free-standing (100) slab of nonpolar orthorhombic (Pbcn) ZrO₂ with 6 cation layers, indexed in a 5.0 × 5.6 × 5.2 Å basis, double-sided replacement of oxygen with NH, 1 per side per 29 Å² cell by HSE06 on r2SCAN+rVV10 geometries (remark: not checked against measurements; the Pbcn crystal isn't quite a minimum; it may have no barrier to the lower form; sensitive to the arrangement of H; only metastable) → size of the vacuum-level shift from one face to the other 0.00 eV
a free-standing (112) film of 8 cation layers cut from tetragonal (P42/nmc) Hf0.5Zr0.5O2, indexed on a 3.6 × 3.6 × 5.2 Å cell, Hf and Zr in alternate planes, with 5 H2O taken up on each face per 37 Å² cell by LDA on r2SCAN+rVV10 geometries (remark: not checked against measurements; it may have no barrier to the lower form; some molecules are loosely bound and turn easily; sensitive to the arrangement of H; only metastable) → size of the vacuum-level shift from one face to the other 0.46 eV
freestanding polar orthorhombic (Pmn2_1) HfO₂ (100) slab with 8 cation layers, indices for (a, b, c) = (3.4, 5.1, 3.8) Å, 2 H₂O(ads) per 39 Å² on each side by r2SCAN on r2SCAN+rVV10 geometries (remark: not checked against measurements; sensitive to the arrangement of H) → size of the vacuum-level shift from one face to the other 0.01 eV